First-principles data

According to r2SCAN, the (0 0 1) face of B2GeTa4W (I4/mcm, tetragonal) has an E_vac − E_F of 4.50 eV.
At the r2SCAN level, the (1 1 0) face of intermetallic FeNi4Pt4 (I4/mmm, tetragonal) shows an E_vac − E_F of 5.18 eV.